Simulation summary

We ran HSE06 on r²SCAN geometries on a Zn atom (bonded to 4 O at 1.85 to 2.05 Å) in amorphous InGaZnO4 of low density (4.75 g/cm³) (defect-free, quenched sample 6) (remark: such values missed their lab check; a learned potential made the glass; the sign means little, as η is near 1) and found that its ⁶⁷Zn quadrupolar coupling constant C_Q is -34.0 MHz.